First-principles data

| Formula | Symmetry | System | Theory | Remark | Result |
|---|---|---|---|---|---|
| porous OSG (SiCOH) with CH3/Si = 2/3 (Si27C18O45H54 cell) | - | reaction Si-CH3 + H2S → Si-SH + CH4 of one molecule with one Si-CH3 bond, one site picked for a low-lying product, d(Si–C) = 1.84 Å, attacked Si bound to 3 O + 1 C, leaving C to 3 H + 1 Si, ∠Si–C–X = 109°, 111°, 113° | PBE0-D3(BJ) on r2SCAN+rVV10 geometries | the glass is a bond-switching model | calculated band gap at Γ of the host cell before the molecule is added 7.77 eV; calculated zone-center band gap of the supercell with the intact molecule next to the reaction site 6.60 eV; calculated transition-state band gap at Γ 5.69 eV; calculated cell bandgap at the Γ point after the reaction 6.72 eV |
| periodic bulk crystal of CuCl2 | C2/m | etch reaction CuCl2(s) + Hacnac(g) → CuCl(acnac)(g) + HCl(g) (acnac = 4-iminopent-2-en-2-olate) | HSE06-D3(BJ)//r2SCAN+rVV10 | only r2SCAN+rVV10 has a lab check's verdict | overall ΔE per removed atom 1.56 eV |
| the reaction CH3CH2I* → CH3CHI* + H* on Mo(110) precovered with 5.3 I per nm² | - | 1.12 nm² cell | rev-vdW-DF2 | the barrier may be too high, as the path starts above the reactants' lowest state; the layer rearranges into a higher form than its reference, and a lower one may exist | d(C–H) at the transition state for the bond being cleaved 1.49 angstrom; imaginary frequency of the transition state (magnitude, rigid slab) 1097 cm⁻¹; total net Bader charge of the adsorbed species in the TS geometry -0.36 e; ZPE difference between transition state and initial state -0.19 eV |
| chlorinated rutile TiO2(110), with 2.6 terminal Cl and 2.6 bridging Cl per nm² | - | F atom (bonded to 2 Ti of the surface) of reacted F2 (split into 2 × F (on Ti)), at a coverage of 0.87/nm² | r2SCAN+rVV10 | other products may be lower | shortest adsorbate–surface F–Ti distance 1.94 angstrom; d_max(F–Ti) to the surface 2.01 angstrom; vertical position with respect to the top non-H surface atom prior to adsorption -1.3 angstrom |
| SiH2Cl2 on Ru/Si-terminated RuSi(110) (CsCl type) with 12.3 F/nm² precoverage | - | 0.97 nm² surface supercell | rev-vdW-DF2 | the surface itself rearranges; the layer rearranges into a lower form than its reference; an adsorbed state may be short-lived; it may split as it lands; the layer has a lower arrangement that the search missed; may include a further rebuilding of the surface | nearest-neighbour Si_ads–Ru_surf distance 2.45 angstrom; nearest-neighbour H_ads–Ru_surf distance 1.68 angstrom; length of the Cl–Si bond in the adsorbed state 2.05 angstrom; longest Si–H bond in the adsorbed species 1.81 angstrom |
| 3C-SiC | F-43m | Ta on Si's site, charge +1 | HSE06 (partly with r2SCAN force constants) + T-matrix | not checked against measurements; the defect's scattering is probably a little low; a charged defect's resonance can depend on the cell's size; from a small supercell, whose images affect the defect strongly | lowest resonance frequency of phonon scattering from scattering phase shifts, sharp and broad resonances alike 4.0 THz |
| amorphous In-Ga-Zn oxide (In:Ga:Zn = 2:3:1) | - | O atom (neighbours Ga at 1.92 Å (which has 3 O), Zn at 1.93 Å (4 O), In at 2.17 Å (6 O), In at 2.50 Å (4 O); 2.44 Å from the defect) at an O vacancy holding one H (charge -1; as H on metal; the missing O was bonded to 2 In and 2 Ga; nearest metals In at 1.6 Å, In at 2.1 Å, Ga at 2.2 Å, Ga at 2.3 Å and Zn at 3.4 Å) | r2SCAN ΔSCF | not checked against measurements; a learned potential made the glass; metals trap two of the electrons, and in HSE06 such forms are almost never as stable as charge +1; without the cell's charged background, about 0.2 eV higher per unit of positive charge | XPS chemical shift ΔE_b of the O 1s level relative to its mean in the defect-free film -0.09 eV |
| the reaction Ni(CH2CHCH2)(Cp)* → Ni(CH2CHCH)(Cp)* + H* on Si-terminated NiSi2(111) precovered with 5.2 H per nm² | - | 1.15 nm² cell | r2SCAN+rVV10//rev-vdW-DF2 | the same calculation in rev-vdW-DF2 missed its lab check on clean surfaces' barriers; it binds differently on the clean surface | transition-state energy relative to that on the clean surface, both referenced to the gas phase 0.08 eV |
| amorphous InGaZnO4 slab bearing 6.9 OH per square nanometer of surface | - | band of the O-H stretch of OH bonded to Ga (the lower in wavenumber of 2 such; one mode per cell) at the reacting site after the step O-GaMe2* + H2O → O-GaMe(OH)* + CH4 (earlier: GaMe3 binds at O-H and loses Me as CH4), 1.2 nm² supercell | rev-vdW-DF2 | not checked against measurements; one small patch, and a learned potential made the glass; the product may have lower forms | infrared intensity I_⊥ (per cell, field perpendicular to the surface plane) 6.3 km/mol |
| amorphous Ga-Zn oxide (Ga:Zn = 2:1) | - | Ga atom (bonded to 4 O; 3.96 Å from the defect) at interstitial H (charge -1; as H on metal; nearest metals Ga at 1.6 Å, Zn at 1.8 Å, Ga at 3.0 Å, Ga at 3.1 Å and Ga at 3.2 Å) | LAK on r2SCAN geometries | such values missed their lab check; a learned potential made the glass; usually not the lowest form at this charge; includes a lasting rearrangement of the glass | ⁷¹Ga NMR quadrupolar coupling parameter C_Q 17.8 MHz |
| gas-phase dissociative ionization e⁻ + PdCl2(tmeda) → PdCl2⁺ + tmeda + 2 e⁻ | - | tmeda: tetramethylethylenediamine | PBE0-D3(BJ)//ωB97X-D3(BJ) | not checked against measurements | minimum energy thermochemically required for the reaction at 0 K 13.40 eV |
| a-In-Ga-O (cation ratio In:Ga = 1:5) | - | H atom (neighbours Ga at 1.71 Å (which has 4 O), In at 1.80 Å (4 O); nearest O at 2.25 and 2.37 Å) at interstitial H (charge -1; as H on metal; nearest metals Ga at 1.7 Å, In at 1.8 Å, Ga at 2.3 Å, In at 2.8 Å and Ga at 3.6 Å) | LAK on r2SCAN geometries | such values missed their lab check, which had only other elements; a learned potential made the glass; usually not the lowest form at this charge | ²H quadrupole coupling constant C_Q 0.075 MHz; quadrupolar asymmetry parameter η_Q 0.27 |
| bare Rh(111) surface | - | ordered monolayer of the thiol C12H23F3S (R-SH → RS* + ½ H2, R = 12,12,12-trifluorododecyl), areal density 4.02 nm⁻², 1-molecule supercell | BEEF-vdW on rev-vdW-DF2 geometries | this kind of calculation missed its lab check; such changes were mostly too negative | work function shift ΔΦ on coating -0.21 eV |
| nitrogen diffusion along the Σ5 (210)[001] symmetric tilt grain boundary in fcc gold | - | - | PBEsol | the same calculation in r2SCAN missed its lab check | relative energy of substitutional N, referenced to the most stable N state there 0.08 eV; energy penalty for interstitial occupancy by N relative to its most stable state there 0.00 eV |
| corundum (Al2O3) | - | point defect Fe(i), N↑ − N↓ equivalent to 2 μB at q = +4 and 1 μB at q = +3 | r2SCAN | an unsure charge correction; one charge would lose its carrier to a band; such values missed their lab check | Franck–Condon shift d_FC in charge state +4, from the geometry of charge state +3 0.88 eV; Huang–Rhys factor S for relaxation in charge state +4 from the geometry of charge state +3 11; effective mode energy in charge state +4, one-dimensional +4/+3 configuration coordinate 71 meV; Franck–Condon shift d_FC in charge state +3, from the geometry of charge state +4 0.94 eV; Huang–Rhys factor S for relaxation in charge state +3 from the geometry of charge state +4 11; effective mode energy in charge state +3, one-dimensional +4/+3 configuration coordinate 74 meV |
| a-Ga-Zn-O (cation ratio Ga:Zn = 1:5) | - | Zn atom (with a share of the trapped electrons; neighbours O at 2.02, 2.03 and 2.24 Å; nearest metal Zn at 2.45 Å; 3.75 Å from the defect) at interstitial H (charge -1; as a hydroxyl; nearest metals Ga at 2.4 Å, Zn at 2.6 Å, Zn at 2.7 Å, Zn at 2.8 Å and Zn at 2.8 Å) | r2SCAN | a learned potential made the glass; metals trap two of the electrons, and in HSE06 such forms are almost never as stable as charge +1; includes a lasting rearrangement of the glass | increase in s-electron count within the atomic sphere relative to the same atom without the defect 0.09 |